First-principles data

PBEsol predicts that Y3Al3In2N8 (P2/m) has an incompressibility of 169 GPa.
MACE-MPA-0 (machine-learned potential) gives Sc2MoO6 (P42/mnm) a cell volume per atom of 12 Å³/atom.
HSE06 predicts that Cs2MgPbAsP (Pmm2) (remark: doubtful: it includes the strain energy of another functional's geometry) has a formation energy referenced to the P-4m2 phases of Cs2MgPbP2 and Cs2MgPbAs2 of 2.088 meV atom⁻¹.
HSE06 predicts that the (001) face of RbLiBr2 (Immm) (d_slab = 7.7 Å) has an E_surf of 0.2 J/m^2.
HISS predicts that the (100) face of LaRh2P2 (P4/nmm) (d_slab = 8.3 Å) (remark: doubtful) has a work function Φ of 4.0 eV.
r2SCAN predicts that a Cs-on-K substitution in KBrF6 (potassium hexafluorobromate(V)) (R-3m) (substitution level 1/8) has a ΔE_sub of 0.0 eV.
BEEF-vdW gives Hf substituting for Ti in Zr5TiN6 (P-3m1) (1 in 4) (remark: doubtful: it includes the strain energy of another functional's geometry) a ΔE_sub of -0.3 eV.
r2SCAN+rVV10 gives neutral interstitial Li in BiCrF6 (R-3) (relative to the pure elements, supercell of 32 atoms) an energy of formation of -1.5 eV.
PBEsol gives a neutral Te vacancy in a sheet of InGaSTe (36-atom cell, from the pure elements) an energy of formation of 2.1 eV.
r2SCAN predicts that a neutral Zn-site vacancy (site 1 of 2) in MgHgZn2Te4 (P3m1) (calculated in a cell of 32 atoms) has an avg. 1NN radial relaxation around the defect (+ outward, − inward) of -0.104 Å and a largest atomic shift in the host crystal of 0.343 Å.
vdW-DF gives neutral interstitial B in TaNb6C3N4 (Cm) (relative to the pure elements, supercell of 42 atoms) (remark: doubtful: it includes the strain energy of another functional's geometry) an energy of formation of -1.2 eV.
PBEsol gives Sr2Pd2Ag (P4/mbm) a calculated VBM–CBM gap of 0.0 eV.
r2SCAN predicts that a Cd-on-Mo substitution in A15 Mo3Ir (substitution level 1/24) has a lattice constant a of 4.979 Å, an average distance from the impurity site to the 14 nearest atoms of 2.904 Å and a relative variation of the volume per atom of 0.748 %.
HSE12s gives La6In2Al (P-62m) a calculated VBM–CBM gap of 0.0 eV.
PBEsol gives Pt6TeSe5 (R32) a cell volume per atom of 19 Å³/atom.
PBEsol predicts that a neutral Ga-site vacancy in Sc4AuZnGa2 (R-3m) (relative to the pure elements, supercell of 32 atoms) has an energy of formation of 2.0 eV.